First-principles data

formula & system & functional & remark & result \\
\hline
interstitial oxygen in amorphous indium gallium zinc oxide (In:Ga:Zn = 1:1:2) & where, in charge state 0, a peroxide bond joins an O lying 1.97 and 2.05 Å from two Ga atoms to an O lying 1.92 Å from Ga and 1.95 Å from Zn & r²SCAN & a learned potential made the glass; not checked against measurements, and a related check on crystals missed; the RPA puts such levels lower in energy; one site in one model; includes a lasting rearrangement of the glass & (0/-2) charge transition level below the CBM 0.79 eV \\
amorphous ternary oxide containing indium and gallium in a mole ratio of 1 to 2 & O atom (neighbours Ga at 1.83 Å (which has 4 O), In at 2.12 Å (5 O), In at 2.26 Å (6 O)), quenched structure 5, no defects, broadening of 1 eV, energy axis shifted so the ZnO peak matches experiment & r²SCAN with a full core hole & not checked against measurements; a learned potential made the glass & height of the only peak in the O K-edge absorption cross-section 1.23 Mb \\